Calculated properties

At the DFT (r2SCAN) level, AuZnGa2 (P21/m) shows a maximum ρλ over the transport axes of 15.9 ×10⁻¹⁶ Ω m². At the DFT (r2SCAN) level, Cs2BO3 (P63/mmc) shows a volume per atom of 22.7 Å³/atom. At the DFT (r2SCAN) level, the scandium hafnium niobium oxide Sc2HfNbO (P4/mmm) shows an imaginary part of the interband dielectric function at 3 eV of 13 and an imaginary part of the interband dielectric function at 5 eV of 8.1. At the DFT (r2SCAN) level, InHfSbO6 (P-31c) shows a size of the Hf NMR quadrupolar coupling CQ of 1683 MHz, a highest Hf NQR frequency of 361 MHz, an EFG Vzz (Sb) of 3.46 ×10²¹ V/m², a (Vxx − Vyy)/Vzz at the Sb site of 0.00, a size of the Sb NMR quadrupolar coupling CQ of 45.4 MHz and a highest Sb NQR frequency of 13.6 MHz. At the DFT (r2SCAN) level, La2TiPd3Ge4 (P-4m2) shows an intraband plasma frequency of 3.22 eV, a √⟨v_F²⟩ of 4.03 ×10⁵ m/s, a ρλ of 22.8 ×10⁻¹⁶ Ω m², a lowest Drude plasma frequency of 0.89 eV, a maximum Drude plasma frequency of 3.89 eV and an electrical resistivity times electron mean free path (ρ·λ) for transport along the best axis of 15.9 ×10⁻¹⁶ Ω m². At the DFT (r2SCAN) level, LaNiPt intermetallic (P-6m2) shows a 5d orbital population per Pt atom (occupied states) of 9.0 and an occupied Pt 5d band centre relative to EF of -3.72 eV. According to DFT (r2SCAN), the barium strontium germanide Ba2SrGe2 (C2/c) has an intraband plasma frequency of 0.36 eV, a √⟨v_F²⟩ of 1.73 ×10⁵ m/s, a ρλ of 680 ×10⁻¹⁶ Ω m², a lowest Drude plasma frequency of 0.29 eV, a maximum Drude plasma frequency of 0.45 eV and an electrical resistivity times electron mean free path (ρ·λ) for transport along the best axis of 481 ×10⁻¹⁶ Ω m². According to DFT (r2SCAN), the hafnium zirconium ruthenium boride HfZr2Ru5B2 (P4/mbm) has an imaginary part of the interband dielectric function at 3 eV of 25 and an imaginary part of the interband dielectric function at 5 eV of 14. According to DFT (r2SCAN), Ti4NbMn5 (P4/mmm) has a reflectivity at 450 nm of 54 %, a reflectivity at 550 nm of 51 %, a reflectivity at 633 nm of 50 % and a reflectivity at 650 nm of 50 %. According to r2SCAN shifted to the HSE06 gap, Sr2PdIrO6 (C2/m) has a refractive index at 9° from [001] at a wavelength of 589 nm of 2.90, a refractive index at 589 nm nearly normal to the bc plane of 2.72 and an index of refraction for b-polarized light (589 nm) of 4.37. According to DFT (r2SCAN), ScFe3Si2 (P6/mmm) has a ⟨q_Bader⟩(Sc) of 1.62 e, a ⟨q_Bader⟩(Fe) of -0.22 e and a ⟨q_Bader⟩(Si) of -0.48 e. According to DFT (r2SCAN), Pt6AlSn intermetallic (P4/mmm) has an intraband plasma frequency of 2.78 eV, a √⟨v_F²⟩ of 3.06 ×10⁵ m/s, a ρλ of 20.9 ×10⁻¹⁶ Ω m², a lowest Drude plasma frequency of 2.69 eV, a maximum Drude plasma frequency of 2.82 eV and an electrical resistivity times electron mean free path (ρ·λ) for transport along the best axis of 20.3 ×10⁻¹⁶ Ω m². At the DFT (r2SCAN) level, L12 MnNi3 (Pm-3m) shows a 3d orbital population per Mn atom (occupied states) of 5.7, an occupied Mn 3d band centre relative to EF of -2.48 eV, a 3d orbital population per Ni atom (occupied states) of 8.8 and an occupied Ni 3d band centre relative to EF of -2.10 eV. According to DFT (r2SCAN), EuPdSbO6 (P-31c) has a valence band edge splitting ΔEv between spin channels of 0.18 eV and a spin splitting between the conduction band edges of 1.79 eV. At the DFT (r2SCAN) level, GaHfSbO6 (P42nm) shows a hole effective mass in the ab plane of 1.7 m_e and a c-axis hole mass mh,c of 2.0 m_e. According to DFT (r2SCAN), MnIr5Al4 intermetallic (P4/mmm) has a d ln μ/d ln V of the magnetic moment μ of 0.34 and a bulk modulus −V(∂P/∂V) of 241 GPa. According to DFT (r2SCAN), the 99Ru Mössbauer spectrum of calcium ruthenium carbide CaRu2C2 (Fddd) has a Ru isomer shift δ (vs. Ru metal) of -0.12 mm/s, a Ru Mössbauer quadrupole coupling constant e²qQ of 0.47 mm/s, an EFG Vzz (Ru) of 6.00 ×10²¹ V/m² and a (Vxx − Vyy)/Vzz at the Ru site of 0.10. According to DFT (r2SCAN), the lead zirconium sulfide PbZrS3 (Pnma) has a distance to the convex hull of 0.0 meV per atom, an atomization energy per atom of 4.83 eV per atom, a density of 5.32 g/cm3 and a formation energy E_f calculated with spin–orbit coupling (SOC) of -1.313 eV per atom. According to DFT (r2SCAN), ScZr2Pt intermetallic (Immm) has a Zr-projected spin moment magnitude from a calculation with spin-orbit coupling of 0.21 Bohr magnetons. At the hybrid DFT (HSE06) level, the yttrium rhodium oxide Y5Rh2O12 (C2/m) shows a calculated minimum direct energy gap of 0.84 eV. According to DFT (r2SCAN), Ta2NbIr intermetallic (Fm-3m) has a partial DOS of Ta 5d states at EF per eV and Ta atom of 0.20, a partial DOS of Nb 4d states at EF per eV and Nb atom of 0.27 and a partial DOS of Ir 5d states at EF per eV and Ir atom of 0.16. According to r2SCAN+rVV10, Ba7Sb3O2 (I4/mmm) has a N(EF) including spin-orbit coupling of 0.40 per eV per atom. According to DFT (r2SCAN), KAgBiF5 (C2/c) has an enthalpy of formation of -2.27 eV per atom. At the DFT (r2SCAN) level, the chromium platinum germanide Cr2Pt9Ge (P4/mmm) shows an average Bader volume of Cr of 9.5 Å³, an average Bader volume of Pt of 16.5 Å³ and an average Bader volume of Ge of 11.9 Å³.